Relaxed structures from a DFT study of a Si dangling bond (backed by two O and one Si) near the interface of SiO2 on Si(001) (model 2)

They can include metastable forms and reference structures, such as a clean host or a free molecule. Learned potentials proposed many of the starting structures, and made any amorphous part.

A reaction's end (H8O84SSi167), relaxed in HSE06:
260
Lattice="12.1738 0 0 0 12.1738 0 0.0833 -0.0539 29.9199" pbc="T T T"
H 12.101 8.16 0.075
Si 9.049 6.938 0.235
Si 7.028 10.74 0.557
Si 4.108 5.252 0.69
O 7.837 7.92 0.695
Si 0.932 0.401 0.842
O 8.599 5.567 0.961
Si 10.053 3.005 1.118
O 3.9 6.801 1.092
Si 11.147 7.744 1.115
H 3.524 1.223 1.183
Si 0.012 4.093 1.242
O 2.047 11.425 1.173
Si 4.912 1.751 1.254
Si 10.912 11.634 1.289
O 2.991 9.098 1.908
Si 7.313 8.841 1.964
Si 6.155 0.045 2.232
Si 1.132 2.334 2.31
Si 8.737 4.586 2.264
Si 4.745 3.757 2.386
Si 3.549 7.653 2.437
Si 9.926 1.144 2.505
Si 12.049 6.064 2.485
Si 10.995 9.645 2.489
Si 2.518 10.56 2.475
Si 5.592 8.006 3.53
Si 6.741 4.268 3.556
Si 9.032 9.186 3.638
Si 4.36 11.493 3.629
Si 7.934 0.657 3.653
Si 2.96 3.003 3.688
Si 1.798 6.674 3.714
Si 10.276 5.456 3.844
Si 0.64 10.216 3.843
Si 11.653 1.812 3.889
Si 6.136 6.126 4.909
Si 3.685 1.163 4.981
Si 7.314 2.474 5.004
Si 4.945 9.716 5.034
Si 8.497 10.991 5.031
Si 2.396 4.836 5.058
Si 9.642 7.35 5.059
Si 0.055 12.104 5.137
Si 10.98 3.652 5.172
Si 1.228 8.425 5.18
Si 4.296 5.477 6.313
Si 1.903 0.561 6.421
Si 5.492 1.827 6.357
Si 9.12 3.029 6.434
Si 7.861 6.701 6.415
Si 11.506 7.885 6.44
Si 3.109 9.092 6.412
Si 6.712 10.36 6.416
Si 10.343 11.536 6.409
Si 0.625 4.269 6.494
Si 6.103 0.012 7.743
Si 4.891 3.659 7.718
Si 3.688 7.269 7.748
Si 9.748 1.188 7.765
Si 1.262 2.396 7.772
Si 8.509 4.87 7.767
Si 12.149 6.088 7.822
Si 7.287 8.53 7.773
Si 10.947 9.727 7.784
Si 2.492 10.919 7.777
Si 7.93 0.583 9.111
Si 11.597 1.771 9.113
Si 3.079 3.037 9.115
Si 6.699 4.246 9.124
Si 1.841 6.715 9.12
Si 5.473 7.916 9.132
Si 9.117 9.121 9.123
Si 0.632 10.331 9.113
Si 4.301 11.571 9.12
Si 10.326 5.459 9.154
Si 2.454 4.875 10.45
Si 3.68 1.203 10.489
Si 7.298 2.386 10.463
Si 10.953 3.591 10.45
Si 6.116 6.099 10.467
Si 9.736 7.32 10.483
Si 1.238 8.535 10.504
Si 4.881 9.757 10.487
Si 8.536 10.946 10.486
Si 0.036 12.13 10.508
Si 9.131 2.955 11.802
Si 0.61 4.242 11.766
Si 4.292 5.482 11.802
Si 7.922 6.739 11.843
Si 11.554 7.94 11.843
Si 6.706 10.37 11.836
Si 1.877 0.561 11.868
Si 5.496 1.786 11.863
Si 3.058 9.186 11.86
Si 10.374 11.504 11.86
Si 1.257 2.439 13.118
Si 8.522 4.829 13.063
Si 12.13 6.06 13.1
Si 3.715 7.335 13.124
Si 9.722 1.132 13.201
Si 4.915 3.659 13.158
Si 7.362 8.608 13.214
Si 10.989 9.725 13.309
Si 2.455 10.942 13.344
Si 6.045 12.122 13.262
Si 1.82 6.717 14.324
Si 11.61 1.796 14.433
Si 10.286 5.425 14.443
Si 3.089 3.033 14.471
Si 6.763 4.275 14.488
Si 5.532 7.969 14.511
Si 7.884 0.512 14.589
Si 9.146 9.175 14.694
Si 0.612 10.354 14.738
Si 4.291 11.487 14.761
Si 2.548 4.974 15.659
Si 7.42 2.459 15.807
Si 10.983 3.601 15.758
Si 6.38 6.202 15.781
Si 9.422 7.116 15.843
Si 3.672 1.285 15.935
Si 1.176 8.332 15.887
Si 12.165 0.15 15.997
Si 4.889 9.554 16.156
Si 8.497 10.986 16.159
O 7.889 6.655 16.402
Si 0.617 4.492 16.932
Si 4.243 6.021 16.975
Si 5.58 2.012 17.134
Si 11.524 7.3 17.067
Si 10.116 0.283 17.221
Si 9.356 2.612 17.16
Si 3.181 8.179 17.238
Si 1.802 0.93 17.323
O 12.129 5.865 17.568
Si 6.79 9.972 17.611
O 5.324 3.333 18.042
O 6.091 0.855 18.141
H 2.16 11.981 18.222
O 11.444 8.172 18.427
Si 1.471 3.015 18.495
O 9.126 3.389 18.613
Si 4.283 4.406 18.656
O 2.818 8.386 18.83
O 2.905 3.62 18.995
Si 6.006 11.681 19.004
H 4.965 9.165 19.137
O 9.932 10.162 19.152
O 8.973 7.777 19.252
Si 7.425 8.325 19.378
Si 10.491 11.662 19.379
O 6.413 7.038 19.503
Si 10.332 8.645 19.474
O 4.5 11.586 19.608
O 0.52 2.933 19.803
H 5.212 9.205 19.837
O 12.052 11.701 19.854
O 4.891 4.942 20.052
Si 8.914 3.244 20.215
O 7.033 11.788 20.247
Si 2.926 8.301 20.446
O 7.91 2.021 20.497
O 9.635 0.089 20.613
Si 5.424 6.353 20.617
O 2.293 0.075 20.82
O 10.333 2.936 20.909
O 4.127 7.294 20.906
O 11.046 8.632 20.908
Si 3.62 11.32 20.934
Si 8.126 0.51 21.014
O 8.251 4.52 20.97
O 1.493 7.846 21.03
O 3.202 9.77 21.04
Si 11.905 2.771 21.191
Si 0.721 12.122 21.183
S 7.353 9.236 21.343
Si 12.214 7.889 21.735
O 0.123 1.321 21.776
O 11.694 6.368 21.837
O 6.292 5.958 21.94
H 7.52 8.023 21.901
O 4.496 11.664 22.236
O 0.129 3.854 22.302
Si 7.343 4.766 22.303
O 0.624 10.989 22.301
H 7.959 0.382 22.462
O 6.609 3.386 22.747
Si 11.998 5.277 22.972
O 0.087 8.638 23.179
O 8.243 5.215 23.578
Si 12.208 10.21 23.567
O 4.979 1.54 23.716
O 1.131 5.783 23.749
Si 4.588 -0.02 23.764
O 10.702 10.75 23.815
O 10.801 5.273 24.038
Si 6.103 2.622 24.083
O 3.147 11.919 24.455
Si 9.405 4.783 24.63
O 5.705 11.368 24.608
O 9.517 3.172 24.759
O 8.198 10.622 24.797
O 7.307 1.851 24.857
O 0.966 10.489 24.866
O 5.444 3.728 25.044
O 3.219 5.232 25.037
O 5.603 6.338 24.972
O 6.321 8.858 24.978
Si 9.713 11.091 25.045
O 9.637 0.532 25.245
Si 1.636 5.406 25.218
Si 6.714 10.376 25.359
Si 8.81 1.907 25.467
Si 4.729 5.083 25.498
Si 2.374 10.979 25.506
O 0.965 3.983 25.646
Si 6.027 7.584 25.906
O 3.292 9.71 25.91
O 9.171 5.466 26.081
O 1.26 6.624 26.219
O 10.298 10.183 26.245
O 2.901 2.45 26.56
Si 1.374 2.911 26.795
O 7.346 7.23 26.766
O 0.439 1.565 26.859
O 4.822 7.891 26.934
O 2.122 11.757 26.895
O 8.755 2.211 27.049
O 6.643 10.541 26.986
O 4.733 5.126 27.113
H 3.612 2.613 27.184
Si 8.256 6.012 27.3
Si 3.712 8.99 27.304
O 12.006 8.507 27.52
Si 1.074 7.432 27.609
Si 11.115 9.877 27.592
Si 0.886 0.231 27.696
O 7.295 4.791 27.778
O 11.99 11.212 27.874
O 2.409 8.293 27.951
O 5.417 2.896 28.105
O 1.17 3.691 28.178
Si 5.76 4.486 28.163
O 5.479 0.275 28.301
O 4.415 10.029 28.34
Si 5.821 10.854 28.374
O 9.285 0.154 28.539
O 9.128 6.574 28.549
Si 8.861 1.714 28.565
O 0.901 6.277 28.749
O 9.997 9.788 28.783
Si 5.845 1.655 29.068
O 1.264 0.727 29.192
O 7.438 1.796 29.316
Si 1.3 4.794 29.326
O 9.847 2.652 29.432
O 5.471 5.112 29.612
Si 9.392 11.09 29.614
O 2.858 4.748 29.81
